At the r²SCAN level, the neutral V_{Ge} defect in C38-type AlMnGe (germanium chemical potential at its upper limit) (remark: ends as Al on Ge's site beside a vacancy of Al) shows an energy of formation of 1.31 eV.
According to r²SCAN, La6AgIn2 (P-62m) has an electric field gradient V_zz at Ag of 11.9 ×10²¹ V/m², an asymmetry parameter of the electric field gradient at Ag of 0.12, an electric field gradient V_zz at In of 17.4 ×10²¹ V/m², an asymmetry parameter of the electric field gradient at In of 0.07, a magnitude of C_Q(In) of 324 MHz and a highest ν_NQR(In) of 54.0 MHz.
According to HSE06, the V_{N} defect in a-Si3N4 (remark: this method failed its lab check in oxides; a learned potential made the glass; the carrier often lies away from the defect) has a standard deviation of the (+2/+1) charge transition level above the VBM across sites of 0.49 eV.
At the r2SCAN with spin–orbit coupling level, Pt6Ni5Ge (Immm) shows a local orbital moment on Ge for spin quantisation along the c axis of -0.006 μB and an orbital magnetic moment of germanium with spins along the a axis of -0.005 μB.
According to GW (G0W0@r2SCAN), Zn2Ge3O8 (P4_332) has a calculated band gap of 5.38 eV.
At the r2SCAN+rVV10 with HSE06 band edges level, monolayer BiOI on CuZn(110) (remark: this method failed a lab check: a barrier's change between two contacts, against spectra) shows a Φ_Bn of -0.408 eV.
According to r²SCAN, IrRuNi2 (I-4m2) has an electric field gradient V_zz at Ru of -0.36 ×10²¹ V/m², a magnitude of C_Q(Ru) of 4.03 MHz, a highest ν_NQR(Ru) of 1.21 MHz, an electric field gradient V_zz at Ir of -2.87 ×10²¹ V/m² and an asymmetry parameter of the electric field gradient at Ir of 0.00.
At the r²SCAN level, U2BaS5 (I4/mcm) shows a magnetic moment of 0.50 μ_B/atom.
At the r2SCAN+rVV10 level, GaNaPo2 (I4/mcm) shows a magnitude of C_Q(Ga) of 1.22 MHz and a highest ν_NQR(Ga) of 0.611 MHz.
According to r²SCAN, a-Sb–Te–Se–S (24 at.% Sb, 28 at.% Te, 28 at.% Se and 20 at.% S) has a static dielectric constant of 22.476.
At the r2SCAN with spin–orbit coupling level, ZnFeTi (I4mm) shows an anisotropy constant K of 0.18 MJ/m³, an E_MCA of 0.046 meV per magnetic atom, a magnetocrystalline anisotropy field μ₀H_A of 1.6 T and a dimensionless magnetic hardness (κ) of 1.65.
According to r²SCAN, Zr6CoAu2 (P-62m) has an electric field gradient V_zz at Au of 31.0 ×10²¹ V/m² and an asymmetry parameter of the electric field gradient at Au of 0.00.
According to r²SCAN, Ni15IrGe4 (P4/mmm) has an electric field gradient V_zz at Ir of -5.48 ×10²¹ V/m², an asymmetry parameter of the electric field gradient at Ir of 0.00, a magnitude of C_Q(Ir) of 108 MHz and a highest ν_NQR(Ir) of 54.1 MHz.
According to r2SCAN with HSE06 band edges, the La_{Ba} defect in ZrPtBa2O6 (Fm-3m) (remark: further charges may be stable) has a (+1/0) thermodynamic transition level above the valence band edge of 2.71 eV and a (+1/0) thermodynamic transition level below the conduction band edge of 0.60 eV.
At the r²SCAN level, SnPtPd (P6_3/mmc) shows an electric field gradient V_zz at Pt of 8.06 ×10²¹ V/m² and an asymmetry parameter of the electric field gradient at Pt of 0.00.
According to r²SCAN, HfCa4N4 (P-1) has a m* (hole polaron) of 5.2 mₑ.